Computed values

ωB97M-V//r2SCAN+rVV10 run on BrF3 on hydroxylated α-cristobalite SiO2(101) with 4.9 Q3 silanols per nm², coverage 0.61 × 10¹⁴ cm⁻², molecular state (remark: the same calculation in r2SCAN+rVV10 missed its lab check) finished: adsorption energy E_ads (negative = exothermic) = -0.77 eV
rev-vdW-DF2//r2SCAN+rVV10 run on W(NtBu)2(NMe2)2 adsorbed on amorphous HfO2 with 6.7 OH per nm², coverage 0.42 × 10¹⁴ cm⁻², molecular state (remark: not checked against measurements; one small patch, and a learned potential made the glass; at best metastable, as a reacted form is lower in r2SCAN+rVV10) finished: adsorption energy E_ads (negative = exothermic) = -1.16 eV
HSE06-D3//r2SCAN+rVV10 run on RuCp2 adsorbed on Si(100)-(2×1), with one Cl on each dimer atom, coverage 0.85 × 10¹⁴ cm⁻², molecular state (remark: not checked against measurements) finished: adsorption energy E_ads (negative = exothermic) = -0.55 eV
RPBE-D3//r2SCAN+rVV10 run on ClF3 adsorbed on hydroxylated α-Al2O3(0001), with 15.3 bridging OH per nm², coverage 0.73 per nm², intact (remark: not checked against measurements) finished: adsorption energy E_ads (negative = exothermic) = -1.11 eV